DFT results

Ca3RhZn3 (C2/m) was studied in r2SCAN, where its field gradient Vzz (Rh) equals -3.42 ×10²¹ V/m² and its field gradient's asymmetry (Rh) equals 0.15.
Within r2SCAN, V6MnFe5 (Immm) is found to have a plasma frequency of 4.29 eV, a rms Fermi velocity of 3.74 ×10⁵ m/s, a resistivity times mean free path of 10.6 ×10⁻¹⁶ Ω m², a lowest plasma frequency of 4.19 eV, a highest plasma frequency of 4.43 eV and a resistivity times mean free path along best axis of 10.0 ×10⁻¹⁶ Ω m².
AgVO3 (R-3) was studied in r2SCAN, where its gap slope with pressure equals -17.1 meV/GPa, its calculated gap slope with log volume equals 2.01 eV, its calculated least direct gap slope with log volume equals 1.50 eV and its hydrostatic bulk modulus equals 117 GPa.
Hf3Mn (#71) was studied in r2SCAN, where its shear modulus equals 75.2 GPa, its Young's modulus equals 189 GPa, its Poisson ratio equals 0.26, its density equals 12.9 g/cm³, its hydrostatic bulk modulus equals 131 GPa and its universal anisotropy index equals 0.14.
Within r2SCAN, CW2 (#162) is found to have a reflectance (450 nm) of 50 %, a reflectance (550 nm) of 51 %, a reflectance (633 nm) of 52 % and a reflectance (650 nm) of 53 %.
KLiS5U2 (#140) was studied in r2SCAN, where its formation energy equals -1.76 eV/atom.
Mg5NdNi (#63) was studied in r2SCAN, where its mean Bader basin volume (Nd) equals 24.9 Å³, its mean Bader basin volume (Mg) equals 17.1 Å³ and its mean Bader basin volume (Ni) equals 42.5 Å³.
Within r2SCAN with spin–orbit coupling, Mg3O7Sn2 (#36) is found to have a valence spin splitting of 3 meV and a conduction spin splitting of 0.00 meV.